First-principles data

periodic stack of TiO2 and GeO2 (100) layers sharing one rutile lattice, 3/3 cation-layer stacking, stress-free P2/m structure, axes of ideal rutile, monodomain, clamped-cell response at 0 K / r2SCAN+rVV10 with PBEsol's Born charges and ε∞ (remark: this method missed its lab check; undoped rutile TiO2 comes out much too soft) / mean static relative permittivity 60.0 / static εr normal to the layers 26.4 / static εr (E ∥ a) 26.4 / b-axis static dielectric constant 40.9 / static permittivity εc 113
loss of one H atom from adsorbed CH3NCCH2 to the surface, forming CH2CNCH2* and H*, on Si-terminated CoSi2(111) / harmonic transition-state theory on RPBE//rev-vdW-DF2 / log10 of the forward rate coefficient in s⁻¹ at 200 °C -3.9 / log10 of the forward rate coefficient in s⁻¹ at 300 °C -1.1 / log10 of the forward rate coefficient in s⁻¹ at 400 °C 0.9 / log10 of the reverse rate coefficient in s⁻¹ per surface site at 300 °C, for unit coverages of the reacting species 9.2 / log₁₀ of the surface reaction probability per collision from the gas phase at 300 °C -8.5
AbBcA BaCcB structure of bilayer α-In2Se3 with octahedral sides in and tetrahedral sides out, site letters run upward, cations lowercase and anions uppercase, doped between two symmetric gate electrodes, Fermi statistics at 300 K, nuclei fixed / LDA (remark: not checked against measurements) / layer-resolved hole fraction (layer 1 from the bottom, nh = 3×10¹³ cm⁻²) 0.53 / layer-resolved hole fraction (layer 2 from the bottom, nh = 3×10¹³ cm⁻²) 0.47 / layer-resolved hole fraction (layer 1 from the bottom, nh = 1×10¹³ cm⁻²) 0.53 / layer-resolved hole fraction (layer 2 from the bottom, nh = 1×10¹³ cm⁻²) 0.47 / layer-resolved hole fraction (layer 1 from the bottom, nh = 0.3×10¹³ cm⁻²) 0.54 / layer-resolved hole fraction (layer 2 from the bottom, nh = 0.3×10¹³ cm⁻²) 0.46
bare Ru(0001) versus methylated amorphous SiO2 (a model of SiOCH), with 2.8 Si-CH3 and 1.4 OH per nm², initial uptake of tricarbonyl(1,3-cyclohexadiene)ruthenium after the inhibitor acetylacetone (enol) (100 Pa; a full layer wherever it stays), 10 Pa precursor partial pressure / transition-state theory on optB88-vdW//r2SCAN+rVV10 (no better than guessing on published processes) (remark: r2SCAN+rVV10 missed its lab check on sticking probabilities; first steps on ideal surfaces, not a film's selectivity; one patch of a glass that a learned potential made; the limits are for a further step that takes 1 s or no time; the slab may have a lower form; this approach missed its lab check on selectivity; uptake on Ru(0001) is rough) / lower estimate of log10 of the relative uptake rate, Ru(0001) vs. SiOCH, at T = 150 °C -0.5 / lower estimate of log10 of the relative uptake rate, Ru(0001) vs. SiOCH, at T = 250 °C -0.3 / lower estimate of log10 of the relative uptake rate, Ru(0001) vs. SiOCH, at T = 350 °C -0.2 / upper estimate of log10 of the uptake rate on Ru(0001) relative to SiOCH at 150 °C 1.1 / upper estimate of log10 of the uptake rate on Ru(0001) relative to SiOCH at 250 °C 1.6 / upper estimate of log10 of the uptake rate on Ru(0001) relative to SiOCH at 350 °C 1.2